O vacancy close to the SiO2/Al0.25Ga0.75N interface for the two polar orientations of Al0.25Ga0.75N, 5.9 Å into the amorphous SiO2 from interface 1, the metal face, (0001), of Al0.25Ga0.75N against SiO2, total charge 0, reaction: among the atoms of Si-Si + a free H atom, a step that forms Si-H
functional: HISS
remark: one path at one site in one model; the start was held apart, and is no minimum; not checked against measurements
IS energy w.r.t. neutral site + H atom at infinite separation: 0.10 eV